DFT results

[PET-OMAD-S (machine-learned potential)] BaPtSe (P63/mmc): Hill-averaged shear modulus GH = 29.78 GPa, Young's modulus E in the Hill approximation = 78.14 GPa, elastic stiffness coefficient c11 = 131.9 GPa, elastic stiffness coefficient c12 = 73.77 GPa, elastic stiffness coefficient c13 = 40.39 GPa, elastic stiffness coefficient c33 = 82.77 GPa
[HSE06] LiSr2AuO4 (P4/mmm): calculated lowest direct bandgap = 2.930 eV
[MGGAC] KSeO2H (P21/m) (remark: doubtful): hole conductivity effective mass (directional harmonic mean) = 2.681 m_e
[PET-OMAD-S (machine-learned potential)] Sr2WO5 (C2/c), biaxial ε∥ = -2.4%, (001) plane: average volume per atom = 14.0 Å³ per atom
[SOGGA] CoRu7 (Fm-3m): average volume per atom = 12.9 Å³ per atom
[r2SCAN] Al7As2Sb5 (R3m), -2% strain applied along the [11-20] axis: average volume per atom = 27.2 Å³ per atom
[LDA] sodium gallate (NaGaO2) (R-3m): lowest zone-centre optic mode frequency (negative when imaginary) = 179.8 cm^-1, mean clamped-ion dielectric constant = 3.539, n_avg (long-wavelength limit, mean over directions) = 1.881, optical anisotropy Δn (ne − no) = -0.183
[PET-OMat-S (machine-learned potential)] Co4Pt2Ni2AlSi3 (Fmm2): Hill-averaged shear modulus GH = 53.96 GPa, Young's modulus E in the Hill approximation = 146.4 GPa, largest normal-mode wavenumber at the simulation cell's Brillouin-zone center = 421.6 cm^-1, energy relative to the composition-weighted average of Co2PtNiSi2 and Co2PtNiAl2 in their P-4m2 forms = -8.101 meV/atom, ν_VRH = 0.356, longitudinal sound velocity vl (polycrystalline) = 5.241 km/s
[LDA] TiRhCuGa (F-43m): calculated energy band gap = 0.00 eV
[LDA (VWN)] Mn2PtNi9 (P-3m1): total magnetic moment per atom = 0.96 μB per atom
[PET-OMat-S (machine-learned potential)] Ga2Al4N5As (Cm): Debye temperature ΘD from the average sound velocity = 610.5 K
[HSE06+D3(BJ)] Mo4TeSSe6 (Cm) (remark: doubtful: the k-points may have missed a band edge, or a crossing of bands): calculated energy band gap = 1.08 eV